PBEsol ΔSCF on r²SCAN geometries gives a substitutional germanium impurity at the zirconium site complexed with an oxygen interstitial (Ge_Zr–O_i) in monoclinic ZrO2 (charge -2, on the O site with 3 Zr at 2.05 to 2.16 Å, atom: Zr with 8 O at 2.06 to 2.48 Å, 1.9 Å from the defect) (remark: such values missed their lab check, which had only other elements) a Zr 3d XPS chemical shift relative to the defect-free host of -0.64 eV.